## PCl3 adsorbate on a clean TiSi2(001) substrate (C54 phase), intact molecule, surface coverage 0.64 nm^-2
rev-vdW-DF2 results
remark: the thin slab distorts; the surface is metastable, as it has a lower form; at best metastable, as a reacted form is lower in r2SCAN+rVV10
length of the shortest adsorbate-to-surface P-Ti bond: 2.44 Å

## PH3 adsorbed on the clean TiN(100) surface, intact molecule, surface coverage 0.86 nm^-2
r2SCAN+rVV10 results
remark: the program warned about an electronic state
length of the shortest adsorbate-to-surface P-Ti bond: 2.63 Å
largest P-H bond length change, adsorbed minus free molecule: -0.002 Å